First-principles data

InTlIr4U4 (P4/m) by hybrid DFT (HSE06) (remark: doubtful: it includes the strain energy of another functional's geometry) → mixing energy relative to U2Ir2In and U2Ir2Tl in the P4/mbm structure -2.853 meV atom⁻¹